First-principles data

CH2C(CH2)O* + O* -> CH2C(CH)O* + OH* on Cu (111)
functional: RPBE//rev-vdW-DF2
remark: not checked against measurements
ΔEr (each adsorbed species calculated separately): 0.59 eV

a-InGaZnO4 (cooling rate 3 K/ps), O atom (bonded to 2 In and 2 Ga at 1.91 to 2.22 Å), quenched, defect-free, sample ID 3
functional: LAK on r2SCAN geometries
remark: such values missed their lab check; a learned potential made the glass; the sign means little, as η is near 1
C_Q(¹⁷O): -2.86 MHz

F-adsorbed Al(111) (θ = 29.0 F/nm², initially adsorbate-free surface), reaction F(g) → F(surface), surface area of 0.83 nm² per cell
functional: r2SCAN+rVV10
remark: this method missed its lab check; a rebuilt layer, which a real surface needn't reach
mean ΔE_rxn from zero up to this coverage: -5.82 eV

initially bare monoclinic ZrO2(-111), after replacing 10.5 O per nm² by S, reaction O(surface) + H2S(g) → S(surface) + H2O(g), 1.33 nm² cell
functional: rev-vdW-DF2//r2SCAN+rVV10
remark: not checked against measurements; a rebuilt layer, which a real surface needn't reach
mean ΔE_rxn from zero up to this coverage: 0.47 eV
average reaction energy from 6.8 per nm² to this coverage: 0.80 eV

reaction RuH2(PF3)4(g) + O3(g) → Ru(s) + 4 PF3(g) + O2(g) + H2O(g)
functional: CCSD(T) with measured sublimation enthalpies
ΔHr at 298 K: -1.72 eV

SiCl3I(ads) → SiCl3(ads) + I(ads) on CoSi(100) with mixed Co/Si termination
functional: r2SCAN+rVV10//rev-vdW-DF2
remark: not checked against measurements; the slab's lower magnetic state isn't used
ΔEr (each adsorbed species calculated separately): -1.41 eV

O interstitial in a Mo(110)/monoclinic HfO2(010)/Mo(110) stack, in monoclinic HfO2, 9.8 Å from the outermost electrode plane at interface 1, 9.4×10¹³ cm⁻²
functional: hybrid DFT (HSE06)
remark: one site in one model; the defect moves or rebonds away from this site; a lone defect's would differ; only one void was searched; not checked against measurements
defect formation energy at the electrode Fermi level, referenced to O2 molecules: -1.86 eV

aqueous conversion of [WO(OH)2(H2O)3]⁺ (distorted octahedral, doublet) to [WO(OH)2(H2O)2]⁺ (square pyramidal, doublet), stoichiometry completed with H₂O(l)
functional: PBE0-D3(BJ)/SMD//B3LYP-D4 with no outer waters
remark: not checked against measurements
standard free energy change ΔG° at 25 °C: 6.1 kJ mol⁻¹

the aqueous cleavage of the Si-O bond of Si(OH)3-OH by F⁻ with NH4⁺, 3 further explicit waters, etchant at 1 mol/L, its parts already together, associative path
functional: ωB97M-V/SMD//B3LYP-D4
remark: this method missed its lab check
gas-phase ΔEel part of the activation Gibbs energy at 25 °C: -83.8 kJ mol⁻¹
implicit solvation contribution to the free energy barrier at 25 °C: 76.6 kJ mol⁻¹
ΔZPE term of the free-energy barrier ΔG‡ at 25 °C: 6.4 kJ mol⁻¹
thermal contribution to the activation enthalpy (excluding zero-point energy) at 25 °C: 0.1 kJ mol⁻¹
entropic component of the activation free energy (−TΔS, 25 °C): 51.3 kJ mol⁻¹

gaseous TaH, name: tantalum monohydride
functional: ωB97X-D3(BJ)
remark: a ground state's spin is unsure
zero-point vibrational energy: 0.115 eV
ωe: 1861 1/cm

neutral complex [MoO2(C6H5O2)2] in water, distorted octahedral, singlet, ligand bound by 2 phenolic O and 2 phenolic OH, protonated at coordinated phenolic O ×2; ligand, in any protonation state: catecholate
functional: ωB97M-V/SMD//B3LYP-D4 with no outer waters
q_IAO(Mo): 1.86 e
mean intrinsic atomic orbital charge per catecholate ligand: -0.33 e
mean IAO charge per oxido ligand: -0.59 e
net atomic charge of the most positive H from IAO population analysis: 0.446 e

cubic Y2O3 (Ia-3), interstitial Ar
functional: DD-RSH-CAM
remark: this charge state isn't settled
shortest Ar–O bond length, q = 0: 2.57 Å
shortest Ar–O bond length, q = -1: 2.53 Å
shortest Ar–O bond length, q = -2: 2.52 Å